Mo-site Ta in amorphous MoN, mean over sites by PBEsol on r2SCAN geometries (remark: not checked against measurements; a learned potential made the glass; only 2 sites gave a value; sites were chosen for an easy hop of the host's atom) -> E_b(solute–V_Mo), neighbouring pair, positive for attraction 0.24 eV, activation energy offset from molybdenum self-diffusion by vacancy hopping (migration energy difference minus vacancy binding energy) -0.57 eV
amorphous indium gallium zinc oxide with an atomic ratio of In:Ga:Zn = 2:3:1, O atom (bonded to 2 Ga and 1 Zn; 1.96 Å from the defect) at interstitial H (charge +1; as a hydroxyl; nearest metals Ga at 2.4 Å, Ga at 2.7 Å, In at 2.7 Å, Zn at 2.8 Å and Ga at 2.9 Å) by r²SCAN (remark: such values missed their lab check; a learned potential made the glass) -> ¹⁷O C_Q 4.44 MHz, asymmetry parameter η of the electric field gradient tensor 0.62